Computed values

Ta2Se5 (space group No. 11)
functional: r²SCAN+rVV10
atomic volume: 22.1 Å3/atom

tungsten dioxide (space group No. 136)
functional: r²SCAN+U
mass per unit volume: 10.23 g/cm³
ΔE vs. competing phases: -7 meV per atom
D(EF): 0.05 per eV per atom
experiment: WO2 (P21/c): density = 11.05 g/cm³